Calculations on ordered MgBr₁.₅I₀.₅ (P3m1) (uniaxial ε_[112̄0] = +3%, ε⊥ = 0) with PBE+D3(BJ) yield a calculated minimum vertical band gap of 2.970 eV.
Calculations on Li₆S₂HI (C2) (biaxially strained by -3% in the (001) plane) with HSE06@PBE yield a calculated minimum vertical band gap of 4.796 eV.
With PBE0, we obtain for AlGaY₂N₄ (P2/m) a calculated minimum vertical band gap of 2.901 eV.
With HSE06 hybrid DFT, we obtain for TiZrPbSrO₆ (Pmm2) (uniaxial strain ε = -1.5% along [001]) a calculated minimum vertical band gap of 4.277 eV.